Cl-modified monolayer MoS2 (8.6 Cl/nm²), recoil ejection of MoCl5 from the surface, single trajectory, recoil energy 1.24 eV, whole MoCl5 group kicked along the outward surface normal, 1 Mo–S bond to the surface, group's Mo atom 1.66 Å below the topmost atom, 1.40 nm² cell, 0 K by r²SCAN molecular dynamics => largest force drawing MoCl5 back toward the surface 1.10 eV/Å, MoCl5 rise at max. force 0.470 Å, outgoing polar angle θ_out of MoCl5 at the point of escape 8 °, lateral center-of-mass kinetic energy of MoCl5 upon detachment from the surface 0.00 eV, rovibrational kinetic energy of MoCl5 as it clears the surface 0.10 eV, substrate kinetic energy as MoCl5 escapes from the surface 0.13 eV